Calculated properties

Formula  Space group  System  Theory  Remark  Theoretical band gap [eV]
Ni5Ge  -  (100) film, about 11 Å thick, with Pd for the outermost Ni  DFT (LDA)  -  0.00
ZrSHBr  R3m  nanosheet, 1-layer  HSEsol  -  2.93
Y3PSe2  -  thin film exposing the (10-10) face, thickness ≈ 14 Å, indexed as {211} in the underlying cubic cell, La substituted for the outermost Y  DFT-HSE06  -  0.00
(10-10)-oriented VMoSi surface  P-62m  17.2 Å thin film  DFT-PBEsol  -  0.00
KRb3Cl8F4  I4/mmm  -  DFT (LDA)  -  2.31
(001)-oriented ReAl12 surface  Im-3  11.2 Å thin film  HSE12s  -  0.00
Zr4InC2S  P-6m2  (11-20) surface, 8.4 Å film  HISS  -  0.00
(11-20)-oriented MgTiN2 surface  R-3m  10.5 Å thin film  DFT-PBEsol  -  0.56
(010)-oriented Th2Al2C3 surface  Pnnm  5.8 Å thin film  DFT-r2SCAN  -  0.21
Fe2Ga2S5  P-3m1  nanosheet, 2 layers thick  v2-sregTM  not the ground state; doubtful: the gap is so narrow that the bands may be crossed or inverted  0.03
Hf4Zr2CoBi2  Amm2  -  DFT-HSE06  -  0.00
(100)-oriented RaAg2SnSe4 surface  I222  10.5 Å thin film  DFT-HSE06  doubtful: the cells may differ in a second way, such as a distortion that only some of them made, so their differences needn't come from the stated change  1.59
BaPdCuGa2  P4/nmm  (110) surface, 8.7 Å film  DFT-r2SCAN  -  0.00
(10-10)-oriented YAu2In surface  P63/mmc  12.2 Å thin film  SOGGA  -  0.00
(110)-oriented Ca2YZn3 surface  P4/mmm  7.6 Å thin film  r2SCAN+SOC  -  0.00
(110)-oriented NiAgAl2 surface  P4/mmm  8.2 Å thin film  DFT-HSE06  -  0.00